Computed values

DFT (r2SCAN) run on tetragonal ScBeSi (scandium beryllium silicide) (space group I41md), (110) slab finished: surface energy = 1.73 J/m2
r²SCAN+rVV10 run on orthorhombic InCl (indium(I) chloride) (space group Cmcm), (111) slab finished: surface energy = 0.21 J/m2
DFT (LDA) run on LiSrPd4 (space group Cmmm), (041) surface finished: surface energy = 1.28 J/m2
r²SCAN+rVV10 run on NaCl-type lanthanum monoxide, (100) slab finished: surface energy = 1.05 J/m2
DFT (PBE) run on tetragonal Ba2NbMo3P4 (barium niobium molybdenum phosphide) (space group P42/mcm), (001) slab, another cut finished: surface energy = 1.07 J/m2
DFT (r2SCAN) run on hexagonal PbZrW2S6 (lead zirconium tungsten sulfide) (space group P63/m), (0001) slab finished: surface energy = 0.29 J/m2
DFT (PBE) run on NbTc (space group Pm-3m), (111) surface finished: surface energy = 2.98 J/m2
DFT (r2SCAN) run on cubic Zn4P6ON12 (space group I-43m), (111) slab (remark: may be polar) finished: surface energy = 2.25 J/m2
DFT (r2SCAN) run on tetragonal intermetallic SrIr2Al2 (space group I4/mmm), (001) slab, another cut finished: surface energy = 1.40 J/m2
DFT (r2SCAN) run on KPdPb (space group Pnma), (101) surface finished: surface energy = 0.26 J/m2
r²SCAN+rVV10 run on Ge3WN6 (space group P-31m), (0001) surface finished: surface energy = 0.24 J/m2
DFT (r2SCAN) run on tetragonal BaMg2Si2 (barium magnesium silicide) (space group I4/mmm), (112) slab finished: surface energy = 0.83 J/m2
DFT (r2SCAN) run on RuB4S4 (space group P1), (11-1) surface finished: surface energy = 0.59 J/m2
DFT (PBE) run on Ca3Au4 (space group R-3), (10-11) surface finished: surface energy = 0.70 J/m2
r²SCAN+rVV10 run on tetragonal CaZnSe2 (calcium zinc selenide) (space group P-4m2), (111) slab finished: surface energy = 0.13 J/m2
r²SCAN+rVV10 run on hexagonal ThRu3Si2 (thorium ruthenium silicide) (space group P6/mmm), (10-10) slab finished: surface energy = 2.53 J/m2